First-principles data

formula & symmetry & case & method & remark & spin-up minus spin-down electron count in the atom's Voronoi cell [electrons] \\
\hline
monoclinic HfO2 & P21/c & Sr on Hf's site next to Ta on Hf's site, charge 0, spin 1/2, about C1 symmetry, nucleus: Hf with 7 O at 1.97 to 2.41 Å, 2.09 Å from the atom with the most spin & PBEsol on HSE06 geometries & - & -0.009 \\
3C-carborundum & - & Cr incorporated on the Si sublattice, 3C polytype, charge 0, spin 1, about Td symmetry, nucleus: Si with 4 C at 1.88 to 1.89 Å, 3.09 Å from the atom with the most spin, mean of 12 alike & DD-PBE0 on HSE06 geometries & - & 0.009 \\
hexagonal La2O3 & P-3m1 & Si on La's site next to a vacancy of O, charge +2, spin 1/2, on the O site with 6 La at a mean 2.73 Å, about Cs symmetry, nucleus: La with 7 O at 2.38 to 2.75 Å, 6.13 Å from the atom with the most spin & HSE06 hybrid DFT & - & 0.001 \\
elemental silicon-I & - & pair made of a S substitutional and F in an interstitial position, charge 0, spin 1/2, about Cs symmetry, nucleus: Si with 4 Si at 2.36 to 2.37 Å, 5.88 Å from the atom with the most spin, mean of 3 alike & PBEsol on HSE06 geometries & probably depends on the cell's size; sensitive to the k-mesh & 0.006 \\
hafnon (hafnium(IV) silicate) & - & Cu incorporated on the Hf sublattice, charge 0, spin 3/2, about Cs symmetry, nucleus: Cu with 6 O at 1.98 to 2.18 Å, part of the defect and with the most spin & r2SCAN on HSE06 geometries & a lower, rearranged state exists; the ground state is unsure & 1.028 \\
monoclinic zirconium(IV) oxide & P2_1/c & Tc incorporated on the Zr sublattice, charge +1, spin 1, about C1 symmetry, nucleus: Tc with 7 O at 1.92 to 2.17 Å, part of the defect and with the most spin & DD-PBE0 on HSE06 geometries & - & 1.587 \\
diamond-cubic germanium & Fd-3m & Cd substitutional, at the measured lattice, charge -1, spin 1/2, about Cs symmetry, nucleus: Ge with 4 Ge at 2.43 to 2.46 Å, 6.28 Å from the atom with the most spin & DD-PBE0 on HSE06 geometries & probably depends on the cell's size; sensitive to the k-mesh & 0.013 \\
HfZrO4 & Pc & Ag on Hf's site, polar orthorhombic phase, Hf and Zr in alternate (001) planes, charge -2, spin 1/2, about C1 symmetry, nucleus: Hf with 7 O at 2.05 to 2.26 Å, 3.7 Å from the atom with the most spin & r2SCAN on HSE06 geometries & - & 0.002 \\
C & Fd-3m & Mg on C's site next to O on C's site, charge -1, spin 1/2, about Cs symmetry, nucleus: C with 4 C at 1.48 to 1.55 Å, 1.48 Å from the atom with the most spin, mean of 2 alike & r2SCAN on HSE06 geometries & - & -0.005 \\
rutile (titanium(IV) oxide) & - & Ru incorporated on the Ti sublattice, charge +1, spin 3/2, about D2h symmetry, nucleus: Ru with 6 O at 1.92 to 1.96 Å, part of the defect and with the most spin & PBEsol on HSE06 geometries & - & 1.786 \\